compound, symmetry, method, free-carrier plasma energy without interband screening [eV], lowest unscreened intraband plasma energy over electric-field directions [eV], lowest volume plasmon energy Ep [eV], fraction of incident sunlight absorbed by an opaque specimen [%], T_lum (film thickness 10 nm) [%], width of the hyperbolic region [eV]
Ta2Te3, "C2/m, monoclinic", r2SCAN+rVV10, 1.69, 1.24, 19.10, 60, 36, 0.00